First-principles data

the aqueous cleavage of the Ti-N bond of Ti(OH)3-NH2 (a cluster model of the oxidised surface of a nitride of Ti) by HCl, 3 further explicit waters, etchant at 1 mol/L, its parts already together, a path on which the metal first binds the new group by ωB97M-V/SMD//B3LYP-D4 (remark: this method missed its lab check; the change with temperature is unreliable; the metal has fewer neighbors than in many solids, so may react far more easily than its film; the metal may hold too few waters; ωB97M-V's barriers on metals are below measured ones) -> ΔG‡(80 °C, largest rise from reactants or any earlier minimum) 44.3 kJ mol⁻¹, base-10 logarithm of the per-bond Eyring rate in s⁻¹ at 80 °C and a pre-associated etchant concentration of 1 mol L⁻¹ 6.3
the aqueous cleavage of the B-O bond of BF2-OSi(OH)3 (a cluster model of borosilicate glass) by F⁻ with NH4⁺, 3 further explicit waters, etchant at 1 mol/L, its parts already together, associative path by ωB97M-V/SMD//B3LYP-D4 (remark: this method missed its lab check; the change with temperature is unreliable) -> maximum Gibbs energy rise from the reactants or any on- or off-path minimum to a later transition state at 80 °C 108.0 kJ mol⁻¹, base-10 logarithm of the per-bond Eyring rate in s⁻¹ at 80 °C and a pre-associated etchant concentration of 1 mol L⁻¹ -3.1
breaking of the Zn-Se bond in a cluster model of ZnSe, Zn(OH)(H₂O)₂-SeH, on reaction with HCl in the aqueous phase, 1 M pre-complexed etchant, +3 explicit H2O, new metal-ligand bond forms first by ωB97M-V/SMD//B3LYP-D4 (remark: this method missed its lab check; the change with temperature is unreliable; the metal has fewer neighbors than in many solids, so may react far more easily than its film; the metal may hold too few waters; ωB97M-V's barriers on metals are below measured ones) -> ΔG‡(80 °C, largest rise from reactants or any earlier minimum) 56.9 kJ mol⁻¹, base-10 logarithm of the per-bond Eyring rate in s⁻¹ at 80 °C and a pre-associated etchant concentration of 1 mol L⁻¹ 4.4
Si–N bond-breaking reaction between HCl and Si(NHSiH₃)₂F-NHSiH₃ (silicon nitride in the cluster approximation) under aqueous conditions, with 3 extra water molecules treated explicitly, 1 mol L⁻¹ preassembled etchant, via an associative pathway by ωB97M-V/SMD//B3LYP-D4 (remark: this method missed its lab check; the change with temperature is unreliable; ωB97M-V's Si-N barriers are far below those from measured etch rates) -> ΔG‡(80 °C, largest rise from reactants or any earlier minimum) 56.4 kJ mol⁻¹, base-10 logarithm of the per-bond Eyring rate in s⁻¹ at 80 °C and a pre-associated etchant concentration of 1 mol L⁻¹ 4.5
Si(OSiH₃)₃-OSiH₃ + NH₄⁺/F⁻ (aqueous Si–O cleavage, SiO₂ cluster model), with 3 extra water molecules treated explicitly, 1 mol L⁻¹ preassembled etchant, via an associative pathway by ωB97M-V/SMD//B3LYP-D4 (remark: this method missed its lab check; the change with temperature is unreliable) -> ΔG‡(80 °C, largest rise from reactants or any earlier minimum) 90.7 kJ mol⁻¹, base-10 logarithm of the per-bond Eyring rate in s⁻¹ at 80 °C and a pre-associated etchant concentration of 1 mol L⁻¹ -0.6